nickel zinc silicide NiZn₂Si in I-4m2 by r2SCAN => D(E) averaged from about 0.2 eV below to about 0.2 eV above E_F 0.470 states/eV per atom, average v_F 5.822 10⁵ m/s
Ti₂PdAl₃ intermetallic in R-3m by r²SCAN-L => D(E) averaged from about 0.2 eV below to about 0.2 eV above E_F 0.584 states/eV per atom, spin polarisation of the electronic states near the Fermi level -6.60 %, maximum local spin moment 0.770 μB